{"formula": "m-hafnium(IV) oxide", "case": "complex formed by a substitutional tungsten impurity at the hafnium site and a substitutional magnesium impurity at the hafnium site (WHf–MgHf), charge +1, spin 1/2, about C1 symmetry, nucleus: Mg with 7 O at 2.01 to 2.41 Å, part of the defect, 2.16 Å from the atom with the most spin", "xc": "r2SCAN on HSE06 geometries", "remark": "this charge is never the stable one; the isotropic part lacks core polarization", "isotropic hyperfine constant a(²⁵Mg) [MHz]": 2.18, "axial component b of the ²⁵Mg hyperfine tensor (A_∥ = A_iso + 2b) [MHz]": -0.20}
{"formula": "MgO (magnesium monoxide)", "case": "substitutional manganese impurity at the magnesium site (MnMg), charge 0, spin 5/2, about Oh symmetry, nucleus: Mg with 6 O at 2.06 to 2.11 Å, 4.22 Å from the atom with the most spin, mean of 6 alike", "xc": "DD-PBE0 on HSE06 geometries", "remark": "the isotropic part lacks core polarization", "isotropic hyperfine constant a(²⁵Mg) [MHz]": -0.36, "axial component b of the ²⁵Mg hyperfine tensor (A_∥ = A_iso + 2b) [MHz]": -0.09}
{"formula": "3C-carborundum", "sg": "F-43m", "case": "substitutional magnesium impurity at the silicon site (MgSi), 3C polytype, charge 0, spin 1, about C3v symmetry, nucleus: Mg with 4 C at 2.04 to 2.14 Å, part of the defect, 2.13 Å from the atom with the most spin", "xc": "HSE06", "remark": "the isotropic part lacks core polarization", "isotropic hyperfine constant a(²⁵Mg) [MHz]": 10.5, "axial component b of the ²⁵Mg hyperfine tensor (A_∥ = A_iso + 2b) [MHz]": 1.90}
{"formula": "AlN (aluminium nitride)", "case": "complex formed by a substitutional magnesium impurity at the aluminum site and a substitutional carbon impurity at the nitrogen site (MgAl–CN), charge 0, spin 1, about Cs symmetry, nucleus: Mg with 3 N at 1.99 Å and 1 C at 2.24 Å, part of the defect, 2.24 Å from the atom with the most spin", "xc": "HSE06", "remark": "the ground state is unsure; the isotropic part lacks core polarization", "isotropic hyperfine constant a(²⁵Mg) [MHz]": 0.12, "axial component b of the ²⁵Mg hyperfine tensor (A_∥ = A_iso + 2b) [MHz]": -1.52}
{"formula": "C", "sg": "Fd-3m", "case": "Mg on C's site next to Sn on C's site, charge +1, spin 1/2, about Cs symmetry, nucleus: Mg with 9 C at 1.83 to 2.07 Å and 1 Sn at 2.26 Å, part of the defect, 3.71 Å from the atom with the most spin", "xc": "PBEsol on HSE06 geometries", "remark": "the isotropic part lacks core polarization", "isotropic hyperfine constant a(²⁵Mg) [MHz]": 0.71, "axial component b of the ²⁵Mg hyperfine tensor (A_∥ = A_iso + 2b) [MHz]": -1.15}